Calculated properties

When a slab model of the orthorhombic Pca21 Hf0.5Zr0.5O2 (111) surface (free-standing, 5 cation layers) (polar c axis, layer-by-layer Hf/Zr ordering, coverage of 2 H2O on each face with 1 H⁺ relocated from the positive to the negative face, both per 45 Å²) is calculated with r²SCAN on r²SCAN+rVV10 geometries (remark: not checked against measurements; sensitive to the arrangement of H), the E_vac(P+ face) − E_vac(P− face) is -0.07 eV. When an unsupported w-GaN(0001) film (P6_3mc, 6 cation layers) (2×2 supercell, 3 NH2⁻ adsorbed on the positive surface and as many H⁺ on the negative surface per 35 Å² cell) is calculated with r²SCAN on r²SCAN+rVV10 geometries (remark: not checked against measurements; sensitive to the arrangement of H), the E_vac(P+ face) − E_vac(P− face) is 1.44 eV. We ran r²SCAN on r²SCAN+rVV10 geometries on a free-standing (011) film of 4 cation layers cut from polar orthorhombic (Pca21) ZrO2 (polar axis c, with 1 × (OH⁻ added on the positive face and H⁺ added on the negative face) per 38 Å² cell) (remark: not checked against measurements; sensitive to the arrangement of H) and found that its E_vac(P+ face) − E_vac(P− face) is 1.05 eV. When an unsupported w-AlN(0001) film (P6_3mc, 2 cation layers) (2×2 cell, with 3 × (OH⁻ added on the positive face and H⁺ added on the negative face) per 33 Å² cell, faces named by its polarization as cut) is calculated with PBEsol on r²SCAN+rVV10 geometries (remark: not checked against measurements; the film left that phase as it relaxed, and what it became depends on the search; the phase may yet survive in DFT; sensitive to the arrangement of H), the E_vac(P+ face) − E_vac(P− face) is 0.60 eV. When a slab model of the orthorhombic Pca21 HfO2 (111) surface (free-standing, 2 cation layers) (polarization along c, 1 OH⁻ adsorbed on the positive surface and 1 H⁺ on the negative surface per 45 Å² cell) is calculated with PBEsol on r²SCAN+rVV10 geometries (remark: not checked against measurements; sensitive to the arrangement of H), the E_vac(P+ face) − E_vac(P− face) is 0.72 eV.